Computed values

CuPt11Ge24 (P2/m, no. 10) was studied in r2SCAN, where its magnetization M equals 0.0 μB per atom.